trigonal Pb2ZnSSe2 (P-3m1, no. 164) / PET-OMat-S (machine-learned potential) / VRH shear modulus G: 11.71 GPa / Young's modulus (Voigt–Reuss–Hill average): 32.70 GPa / elastic tensor component C11: 68.04 GPa / elastic tensor component C12: 49.36 GPa / elastic tensor component C13: 36.52 GPa / elastic tensor component C33: 92.84 GPa